According to r2SCAN, MgPd4PtAs (P4/mmm) has a mean interband ε″ (800–2500 nm) of 38.